Calculated properties

- CoPd<sub>2</sub>PtSi<sub>4</sub> in Pm, uniaxial [010] strain of +1%: DFT (PBE) computed band gap 0.00 eV
- Na<sub>2</sub>O<sub>4</sub>Se in Fddd: DFT (PBE) computed band gap 3.33 eV
- AuF<sub>6</sub>SnTl in P3m1: HSE06@PBE computed band gap 3.36 eV
- BaO<sub>6</sub>SrTi<sub>2</sub> in Pm: PBE0 computed band gap 4.38 eV; vs measured: Ba0.5Sr0.5TiO3 (alloy, Pm-3m): optical gap 3.05 eV (film, spin-coated at 5500 rpm on Si(100), annealed 850 C, reflectance Tauc plot)